hexagonal La2O3, Al dopant on a La site (Al_La), ground-state configuration in each charge state
functional: r2SCAN meta-GGA
remark: not checked against measurements
relaxation volume (charge +1, Fermi level at the valence band top): -4.3 Å³
relaxation volume (charge +1, Fermi level at the conduction band bottom): -4.0 Å³

amorphous multicomponent oxide with In, Ga and Zn cations in a mole ratio of 4:2:3, Zn atom (bonded to 3 O and 1 H; to 4 O without the defect; 1.94 Å from the defect) at an O vacancy holding two H (charge +2; as one H on metal and a hydroxyl; the missing O was bonded to 1 In, 1 Ga and 2 Zn; nearest metals Ga at 1.8 Å, Zn at 2.1 Å, In at 2.5 Å, Zn at 2.9 Å and Zn at 3.5 Å)
functional: r2SCAN meta-GGA
remark: such values missed their lab check; a learned potential made the glass
quadrupole coupling C_Q of ⁶⁷Zn: -38.8 MHz
field-gradient asymmetry η: 0.59

acid hydrolysis of the Si–C bond in the low-k organosilicate cluster model Si(OH)2F-CH3 by aqueous H3O⁺, associative attack at 1 molar etchant, with 3 more water molecules included explicitly
functional: LC-ωPBE-D3(BJ)/SMD//B3LYP-D4
remark: this method missed its lab check; probably too high, as the hydronium must stay beside the bond
Gibbs energy of the reactant complex relative to the separated reactants (25 °C): 34.9 kJ/mol
Gibbs energy of the first transition state relative to the separated reactants (Si-O forms, 25 °C): 70.2 kJ/mol
Gibbs energy of the intermediate relative to the separated reactants (adduct, 25 °C): 68.7 kJ/mol
Gibbs energy of the second transition state relative to the separated reactants (Si-C breaks and 2 H transfers, 25 °C): 192.7 kJ/mol
Gibbs energy of the product complex relative to the separated reactants (25 °C): -40.3 kJ/mol

diffusion of the Al self-interstitial along the Σ3 (112)[1-10] symmetric tilt grain boundary in L12 Al3Sc
functional: r2SCAN meta-GGA
remark: not checked against measurements
segregation energy from the same defect in bulk Al3Sc (negative if bound): -2.15 eV